DFT results

## HgS$_2$Zn (Cm, No. 8), under biaxial strain of +1.6% in the (001) plane
r2SCAN results
maximum first-shell bond length around mercury: 2.589 Å
strain perpendicular to the (001) plane: -1.862 %

## CuFe$_8$Ni$_3$ (P$\bar{3}$m1, No. 164)
EAM (force field) results
volume: 12 Å^3/atom